HSE06 run on polar orthorhombic hafnium dioxide in #29, Lu_Hf center, net magnetization 2 μB (q = +1), 1 μB (q = 0) (remark: the same atoms are lower as another defect; such energies were too low in their lab check) finished: vertical emission energy for radiative electron capture at charge state +1 = 4.31 eV, vertical excitation energy from the VBM to the defect level, initial charge state +1 = 1.77 eV